Simulation summary

reaction Ir(MeCp)(chd)(g) + 27/2 O2(g) → Ir(s) + 12 CO2(g) + 9/2 H2(g) + 3 H2O(g), chd: 1,3-cyclohexadiene; RPBE//rev-vdW-DF2 (remark: this method missed its lab check, putting depositions too far uphill); electronic energy change of the reaction, ΔE: -54.54 eV; ΔrG at 200 °C, pi = 1 bar for every gas: -57.73 eV; ΔrG at 300 °C, pi = 1 bar for every gas: -58.30 eV; ΔrG at 400 °C, pi = 1 bar for every gas: -58.90 eV
the reaction MoO2Cl2(g) + 5 SiH2I2(g) → MoSi2(s) + SiCl2(g) + 2 SiO(g) + 5/2 H2(g) + 5 HI(g) + 5 I(g); rev-vdW-DF2 (remark: this method missed its lab check, putting depositions too far uphill); electronic energy change of the reaction, ΔE: 13.42 eV; ΔrG at 200 °C, pi = 1 bar for every gas: 7.90 eV; ΔrG at 300 °C, pi = 1 bar for every gas: 6.83 eV; ΔrG at 400 °C, pi = 1 bar for every gas: 5.76 eV
the reaction Pt(CH3)2(CO)2(g) + 3/2 N2H4(g) → Pt(s) + 2 CO(g) + 2 H2(g) + 3/2 N2(g) + 2 CH4(g); optB88-vdW//rev-vdW-DF2 (remark: this method missed its lab check, putting depositions too far uphill); electronic energy change of the reaction, ΔE: -1.31 eV; ΔrG at 200 °C, pi = 1 bar for every gas: -4.96 eV; ΔrG at 300 °C, pi = 1 bar for every gas: -5.57 eV; ΔrG at 400 °C, pi = 1 bar for every gas: -6.18 eV
reaction Ni(EtCp)2(g) + 11/2 [AlH(CH3)2]2(g) → NiAl3(s) + 2 Al(EtCp)(CH3)2(g) + 6 Al(CH3)3(g) + 11/2 H2(g); optB88-vdW//rev-vdW-DF2 (remark: this method missed its lab check, putting depositions too far uphill); electronic energy change of the reaction, ΔE: 1.07 eV; ΔrG at 200 °C, pi = 1 bar for every gas: -3.94 eV; ΔrG at 300 °C, pi = 1 bar for every gas: -4.90 eV; ΔrG at 400 °C, pi = 1 bar for every gas: -5.86 eV